First-principles data

At the PBEsol level, tetragonal rutile SnO2 (uniaxial [001] strain of +3%, laterally clamped) shows an electron band mass of 0.15 m_e. In the lab, unstrained SnO2 (P42/mnm) shows an electron mass of 0.3 m_e (density-of-states).
According to PBE, Li2NbSbO6 in R-3, no. 148 has an electron band mass of 0.69 m_e.
At the PBEsol level, ordered Cd0.5Zn0.5Se in P3m1, no. 156 (+4.5% shear deformation between [1-100] and [0001]) (remark: doubtful: the differences between the cells may be largely numerical noise or rounding) shows an electron band mass of 0.07 m_e.
At the PBEsol level, ordered Cd0.5Zn0.5S in P-4m2, no. 115 (at a pressure of 4.5 GPa) shows an electron band mass of 0.15 m_e.
According to PBEsol, ScBi2BO6 in R3, no. 146 has an electron band mass of 1.20 m_e.
At the GFN1-xTB (tight binding) level, WMoS2Se2 in Pm (+2% biaxial strain in the (001) plane) shows an electron band mass of 0.88 m_e.
At the WC level, elpasolite Cs2NaYF6 in Fm-3m, no. 225 shows an electron band mass of 0.46 m_e.
According to revPBE, SnMgSSe in Pmm2 (on the lattice of PbMgSSe) has an electron band mass of 0.65 m_e.
According to PBEsol, ordered Sr0.5Ca0.5ZrO3 in Fm-3m, no. 225 has an electron band mass of 0.50 m_e.
At the PBEsol level, ordered Ba0.5Sr0.5HfO3 in Imm2, no. 44 (+3.38% shear deformation between [100] and [010]) shows an electron band mass of 0.57 m_e.
According to PBE, GaAl6BN8 in P-42m has an electron band mass of 0.43 m_e.
At the r2SCAN+rVV10 level, ordered Sn0.5Ge0.5Se0.5Te0.5 in Pmc21, no. 26 ((100) in-plane biaxial strain of -1%) shows an electron band mass of 0.22 m_e.
According to vdW-DF-cx, Na2Au4CdS4 in Ibam, no. 72 has an electron band mass of 0.29 m_e.
According to PW91+U, Li4ZrTiSi2O10 in P4mm has an electron band mass of 1.93 m_e.
At the PBE level, ordered Hg0.5Zn0.5SnO3 in R3, no. 146 shows an electron band mass of 0.13 m_e.
At the PBE level, ordered KTa0.5Nb0.5O3 in Pm, no. 6 ((001) in-plane biaxial strain of -3%) shows an electron band mass of 0.40 m_e.